Simulation summary

compound  space group  case  theory  remark  result  measured
Cs₂MnF₆  Fm3̄m  lattice parameters set to Rb₂MnF₆ values  GGA-PBEsol  -  magnetic moment 0.3 μB/atom  -
SrAl₂ZrO₆  I4̄2m  external pressure of 2.5 GPa  GGA-PBEsol  -  electron effective mass 1.23 m_e  -
HfZr5N6  C2/m  +1.5% biaxial strain in the (010) plane  GGA-PBEsol  -  density of states within about 0.4 eV of the Fermi level 0.311 states/eV per atom; energy relative to the unstrained cell 8.212 meV/atom; mean in-plane stress, positive in tension 7.523 GPa  -
BeSe  Fm-3m  -  PBEsol+D3  -  bulk modulus 97 GPa  BeSe (F-43m): bulk modulus 92.2 GPa
Bi₂Sb₄Se₃Te₆  -  sheet, both in-plane lattice constants changed by +2%  HSE  -  ionization potential 5.6 eV  -
TaNbSe₂S₂I₄  -  sheet, uniaxially strained in-plane by +0.75%, normal to a shortest lattice vector  GGA-PBEsol  -  transverse strain in the plane -0.141 %  -
In₂Al₄N₅Sb  P3m1  -  SCAN  -  density of states within about 0.4 eV of the Fermi level 0.108 states/eV per atom  -
Zr₃Si₃N₈  C2  external pressure of 12 GPa  HSE06@PBE  -  calculated band gap 2.7 eV  -
SnBi₂Te₄  Cccm  -  GFN1-xTB (tight binding)  -  energy relative to the I-4m2 order 17.25 meV/atom  -
CsRbHfF6  P3m1  -  MACE-MPA-0 (machine-learned potential)  -  volume 20 Å³/atom  -
GaAl₅PAs₅  Cm  -  DFT-LDA  doubtful: it includes the strain energy of another functional's geometry  formation energy -0.5 eV/atom  -
K2SeBr6  Fm-3m  -2% uniaxial strain along [111]  GLLB-SC  -  calculated band gap 2.9 eV  -